Calculated properties

crystal  space group  system  functional  lowest optical phonon at the zone centre (negative if imaginary) [cm⁻¹]
Al9Nb2Ta  Fmmm  -  PET-MAD-S 1.6 (machine-learned potential)  95.33
SnCdK2S4  I-42m  -  PET-MAD-S 1.6 (machine-learned potential)  67.15
CuAl2-type In2Cu  I4/mcm  -  vdW-DF-C09  74.26
wurtzite InAs  P63mc  +1.6% uniaxial strain along [0001]  rev-vdW-DF2  47.11
InAl2NP2  Cm  -  DFT-HSE06  102.7
LiRb4H5  R-3m  -  DFT-HSE06  -276.5
Al3RhCo2  Cmmm  -  DFT-HSE06  168.6
Ga2Mn2YC  P4/mmm  uniaxial strain ∥ [100]: -3%, transverse dimensions constant  MACE-MPA-0 (machine-learned potential)  -40.96